Simulation summary

gaseous CoCp(SMe2), name: (cyclopentadienyl)(dimethyl sulfide)cobalt by ωB97M-V without VV10//ωB97X-D3(BJ) (remark: not checked against measurements) => mean static electronic polarizability 19.4 Å³
α-cristobalite SiO₂(101) surface with 4.9 single silanol groups per nm², band of the antisymmetric Si-O stretch of O bonded to two Si (one mode per cell) at the reacting site before the step O-SiMe3* + SiH2(NEt2)2 → O-SiH2(NEt2)* + SiMe3(NEt2) (earlier: SiMe3(NMe2) binds at O-H and loses NMe2 as HNMe2), A_cell = 1.6 nm² by PBEsol (remark: not checked against measurements) => infrared intensity (per cell, field normal to the surface) 300 km/mol
In-Ga-O in the amorphous phase (In:Ga at. ratio 2:1), In atom (bonded to 6 O; 2.75 Å from the defect) at an O vacancy (charge +2; the missing O was bonded to 4 In; nearest metals In at 1.8 Å, In at 2.3 Å, In at 2.5 Å, In at 2.8 Å and Ga at 3.5 Å) by r2SCAN (remark: not checked against measurements; a learned potential made the glass; includes a lasting rearrangement of the glass; without the cell's charged background, about 0.2 eV higher per unit of positive charge; with the core hole its sign may differ) => initial-state In 1s binding-energy shift (relative to its element's mean in the defect-free film) 0.09 eV, initial-state In 1s binding-energy shift (relative to the same atom without the defect) 0.16 eV
ligand-dissociation step Rh(cyclo[C(CHCH₃)CHCHCHCH])* ⟶ Rh* + cyclo[C(CHCH₃)CHCHCHCH]* at the Rh(100) surface by r2SCAN+rVV10//rev-vdW-DF2 (remark: the same calculation in rev-vdW-DF2 missed its lab check; an adsorbate's ring lies on the surface, and has nearly left its metal; DFT didn't follow the whole path) => activation barrier from the adsorbed reactant 0.65 eV
amorphous Si2N2O with 1.7 NH2, 3.4 OH and 3.4 NH per nm², etch step (*NH)2(*O)SiF + HF(g) → (*NH)(*O)SiF2 + *NH2 (HF breaking the Si-N back bond, with a neighbouring group of the surface as the proton's relay), at a site where one Si atom starts bonded to F at 1.59, O at 1.64, N at 1.69, N at 1.71 Å, 1.18 nm² cell by RPBE//r2SCAN+rVV10 (remark: r2SCAN+rVV10 missed its lab check on barriers; its edge-sharing tetrahedra may be unusually reactive; one patch of a glass that a learned potential made; one site of one small amorphous model; the surface is metastable, as it has a lower form) => activation barrier (from the adsorbed state) 1.50 eV, transition-state energy (relative to the separated reactants) 0.95 eV, reverse barrier 1.63 eV, overall barrier (largest rise from any state to a later one) 1.50 eV
bare (1̄11) surface of monoclinic ZrO₂, Si atom (bonded to 3 H and N, and to O of the surface) of intact adsorbed trisilylamine, coverage 0.75 × 10¹⁴ cm⁻² by PBEsol ΔSCF on r2SCAN+rVV10 geometries (remark: its lab check passed, but had no case like this; at best metastable, as a reacted form is lower) => core-level Si 2p3/2 binding energy (from the vacuum level of the adsorbate-free surface, calibrated to one measured line) 105.61 eV
gas-phase reaction of HfF₄ with HN(CH₃)₂ to form Hf(N(CH₃)₂)F₃ by proton transfer and HF elimination by collision-limit rate theory on ωB97M-V//ωB97X-D3(BJ) (remark: this method missed its lab check on rates; no saddle was found, and the real rate may be far lower; the pair may be trapped as a complex; a second search found a slower path, over a saddle) => log10 of an upper bound on the rate constant in cm³ molecule⁻¹ s⁻¹ (100 °C, high-pressure limit) -24.0, log10 of an upper bound on the rate constant in cm³ molecule⁻¹ s⁻¹ (200 °C, high-pressure limit) -20.9, log10 of an upper bound on the rate constant in cm³ molecule⁻¹ s⁻¹ (300 °C, high-pressure limit) -18.9, log10 of an upper bound on the rate constant in cm³ molecule⁻¹ s⁻¹ (400 °C, high-pressure limit) -17.5
Ge, defect pair of a substitutional P dopant and a substitutional In dopant, most stable configuration of each charge state by DD-r2SCAN => isotropic principal value of the elastic dipole (positive if it expands the crystal) (charge 0) 3.0 eV
In-Ga-O in the amorphous phase (In:Ga at. ratio 1:5), O atom (bonded to 2 In and 1 Ga at 1.79 to 2.17 Å), melt-quench model no. 8, without defects by r2SCAN with semicore states (remark: such values missed their lab check; a learned potential made the glass) => quadrupole coupling C_Q of ¹⁷O 5.45 MHz
hydroxylated α-Al2O3(0001), with 15.3 bridging OH per nm², intact adsorbed Ir(acac)3, coverage 0.73 per nm² by r2SCAN on r2SCAN+rVV10 geometries => shift of the vacuum level by the adsorbate (relative to the adsorbate-free surface) 0.01 eV
ZrB₂ (P6/mmm, #191), Ti diffusing by the vacancy mechanism, substitutional on the Zr site, paired with V_Zr by optB86b-vdW on r2SCAN geometries (remark: not checked against measurements; may not be converged with the cell's size) => solute-vacancy binding energy (positive if they attract) 0.06 eV
initially bare bixbyite In2O3(111), after replacing 5.1 O per nm² by 2 F each, 1.78 nm² cell by r2SCAN+rVV10 (remark: a rebuilt layer, which a real surface needn't reach; from a provisional projection) => mean ICOHP of the intact back bonds to O before the modification (surface In bonded to 2 F of the added atoms) -3.58 eV, mean ICOHP of the intact back bonds to O after the modification (surface In bonded to 2 F of the added atoms) -3.55 eV
clean Si0.25Ge0.75(001)-2×1, band of the Si-B stretch of BH2 bonded to Si (one mode per cell) at the reacting site after the step BH3(g) → BH2* + H* (at the two atoms of one dimer (bare Si and bare Si)), 2.5 nm² cell by r2SCAN+rVV10 (remark: the product may have lower forms) => mean length of the stretching bonds 1.943 Å, Cartesian force constant between the bond's two atoms (along the bond) 13.2 eV/Å²
the reaction Ni(NO)* → Ni* + NO* on Ni/Si-terminated NiSi(010) (axes b < a < c) by harmonic transition-state theory on rev-vdW-DF2 (remark: this method missed its lab check on barriers) => log10 of the forward rate constant in s⁻¹ (200 °C) 7.7, log10 of the forward rate constant in s⁻¹ (300 °C) 8.6, log10 of the forward rate constant in s⁻¹ (400 °C) 9.2, log10 of the backward rate constant in s⁻¹ (300 °C, per site at unit coverages) 4.4
Ti₂AlN (P6₃/mmc, #194), Nb diffusing by the vacancy mechanism, substitutional on the Al site, paired with V_Al by r2SCAN (remark: this method missed its lab check; diffusion in real samples may be far faster) => activation energy of diffusion with equilibrium vacancies (against bulk Al) 4.21 eV
slab of Si(110) whose top-layer atoms are each capped with one H, etch step (*Si)(*SiH)2Si• + HBr(g) → (*Si)(*SiH)2SiBr + H(g) (the dangling bond taking Br from HBr), 1.25 nm² slab model by r2SCAN+rVV10 (remark: not checked against measurements) => adsorption energy before reaction (negative if bound) -0.30 eV, reaction energy (from the separated reactants to the separated products) 0.28 eV, reaction energy (from the separated reactants to the adsorbed products, before desorption) 0.28 eV, desorption energy of the gaseous product 0.00 eV
Mn at the (11-24)[1-100] symmetric tilt grain boundary in hcp Ru, substituting for Ru, 1.55 solute atoms per nm² by PBEsol + Landauer transport (remark: the same calculation in r2SCAN missed its lab check on pure metals' clean boundaries; what a magnetic solute adds depends strongly on the functional; may not be converged) => specific resistance of one spin channel alone (spin up) 1.39 fΩ m², specific resistance of one spin channel alone (spin down) 1.44 fΩ m²
second transition state in the aqueous oxidation of the Ge-Si bond of GeH(SiH3)2-SiH3 (a cluster model of SiGe) by H2O2 with HF, 3 further explicit waters, etchant at 1 mol/L, its parts already together, multistep oxidation; at this point: Ge-O forms, Ge-Si breaks, O-O breaks and 2 H transfers by B3LYP-D4/C-PCM => Ge-Si distance (bond to the leaving group) 2.511 Å, magnitude of the imaginary frequency 517 cm-1, Ge-O distance (forming bond) 2.655 Å, angle between the forming bond and the bond to the leaving group 41 degrees
substrate-free HfO₂ film with a thickness of 6 cation layers, cut parallel to the (001) plane of the polar Pca21 crystal, c as the polar axis, O exchanged for F on the negative surface and F⁻ adsorbed on the positive surface, 3 of each per 1×2 cell of area 52 Å² by r2SCAN+rVV10 (remark: not checked against measurements; it may have no barrier to the lower form; only metastable) => polar displacement of the cations relative to the anions in the film's middle (in-plane magnitude) 0.041 Å
gas-phase dissociative ionization e⁻ + CuH(vtms) → Cu(vtms) + H⁺ + 2 e⁻, vtms: vinyltrimethylsilane by CCSD(T)//ωB97X-D3(BJ) (remark: not checked against measurements) => thermochemical threshold energy at 0 K 17.21 eV
a-InGaZnO₄ model prepared by cooling at 270 K/ps, Zn atom (bonded to 4 O; 2.99 Å from the defect) at an O vacancy with one H 4.0 Å away (charge -1; as H on metal; the missing O was bonded to 2 In and 1 Ga; the metals nearest to the vacant site are Zn at 1.7 Å, In at 2.0 Å, In at 2.5 Å, Zn at 3.0 Å and Ga at 3.5 Å) by LAK on r2SCAN geometries (remark: such values missed their lab check; a learned potential made the glass; it may ionize in a larger cell; metals trap two of the electrons, and in HSE06 such forms are almost never as stable as charge +1) => quadrupole coupling C_Q of ⁶⁷Zn 23.7 MHz
[Co(CH₂N₅)(CH₃N₅)(OH)(H₂O)₃]⁺(aq), octahedral, singlet, ligand bound by 2 ring N, protonated at ring N; ligand, in any protonation state: 5-aminotetrazolate by ωB97M-V/SMD//B3LYP-D4 with no outer waters => HOMO energy -8.908 eV, LUMO energy (may be a diffuse state) -0.160 eV, continuum solvation energy -347.6 kJ/mol, dipole moment (about the center of mass) 13.20 D
ZnEt2 adsorbed on Pt(111), with a quarter layer of O in fcc hollows (2×2), coverage 0.94 per nm², reacted: split into ZnC2H5 (on O and Pt) and C2H5 (on O), 1 Zn-C bond opened by vdW-DF2 (remark: not checked against measurements; other products may be lower) => reactive adsorption energy from the gas (negative if exothermic) -2.34 eV
β-Si3N4 (P63/m), interstitial Ta, net spin 1 μB at charge 0 and 0 μB at charge -1, in a metastable form at charge -1 by HSE06 (remark: one charge is never the lowest (negative U); such barriers missed their lab check, and real ones can be far lower) => classical capture barrier from the configuration-coordinate curves (electron capture at charge 0) 0.01 eV, Marcus capture barrier (electron capture at charge 0) 0.00 eV
the gas-phase reaction Bi(CF3)3 → Bi(CF3)2 + CF3 by a collision-limit estimate on ωB97M-V//PBE0-D3(BJ) (remark: not checked against measurements) => log10 of an upper bound on the high-pressure rate constant in s⁻¹ (200 °C) -2.1, log10 of an upper bound on the high-pressure rate constant in s⁻¹ (300 °C) 1.8, log10 of an upper bound on the high-pressure rate constant in s⁻¹ (400 °C) 4.5
In-Ga-Zn oxide (amorphous, 2:1:2 metal atomic ratio), In atom (bonded to 5 O; 3.10 Å from the defect) at an O vacancy (charge +2; the missing O was bonded to 1 In, 1 Ga and 1 Zn; nearest metals Zn at 2.7 Å, Zn at 2.7 Å, Ga at 2.8 Å, In at 3.1 Å and Ga at 3.6 Å) by LAK on r2SCAN geometries (remark: such values missed their lab check, which had only other elements; a learned potential made the glass; includes a lasting rearrangement of the glass) => quadrupole coupling C_Q of ¹¹⁵In 248 MHz
AlN, defect pair of a Si atom occupying an Al lattice site and a Ca atom occupying an Al lattice site, charge +1, C1 symmetry, local vibrational mode: the only one, mainly a stretch of N-Si by RPBE at r2SCAN's lattice (remark: may lie within the host's longitudinal optical band) => harmonic wavenumber 905 cm-1
TiB2 (P6/mmm), AlB2-type structure, in shear on (0001) along [2-1-10], other stresses relaxed by r2SCAN => volume change (at 21% shear strain) 5.1 %, volume change (at 24.5% shear strain) 6.6 %, volume change (at 28% shear strain) 8.2 %, volume change (at 31.5% shear strain) 10.0 %, volume change (at 35% shear strain) 11.6 %, volume change (at 38.5% shear strain) 13.2 %
MgAl2O4 spinel (Fd-3m), Sc on Mg's site by r2SCAN => Bader charge of the Sc atom (defect charge +1) 2.08 e
rhombohedral YOF (R3̄m, #166), Co atom occupying an Y lattice site by HSE06 => distance from the Co atom to its nearest neighbour, O (charge +1) 1.78 Å, displacement of the Co atom from the lattice site (charge +1) 0.66 Å, distance from the Co atom to its nearest neighbour, O (charge 0) 1.84 Å, displacement of the Co atom from the lattice site (charge 0) 0.56 Å, distance from the Co atom to its nearest neighbour, O (charge -1) 2.06 Å, displacement of the Co atom from the lattice site (charge -1) 0.35 Å
In-Zn-O in the amorphous phase (In:Zn at. ratio 1:2), Zn atom (neighbours O at 1.93, 1.94 and 1.95 Å; H at 1.65 Å; nearest metal In at 2.91 Å; 1.65 Å from the defect) at an O vacancy holding two H (charge +2; as one H on metal and a hydroxyl; the missing O was bonded to 2 In and 1 Zn; nearest metals Zn at 1.9 Å, In at 2.0 Å, In at 2.0 Å, In at 3.2 Å and Zn at 3.9 Å) by LAK on r2SCAN geometries (remark: such values missed their lab check; a learned potential made the glass) => quadrupole coupling C_Q of ⁶⁷Zn 10.3 MHz, field-gradient asymmetry η 0.48
gas-phase ion-pair formation e⁻ + Ta(NtBu)(NMe2)3 → Ta(NtBu)(NMe2)2⁻ + NMe2⁺ (rearranged) + e⁻ by ωB97M-V//ωB97X-D3(BJ) (remark: not checked against measurements) => thermochemical threshold energy at 0 K 9.23 eV